crystal  space group  method  remark  energy of formation [eV/atom]
ordered Ba₀.₅Sr₀.₅Al  No. 63  WC  doubtful: it includes the strain energy of another functional's geometry  -0.2
AgCuIn₂Te₃S  No. 8  PBEsol  -  -0.3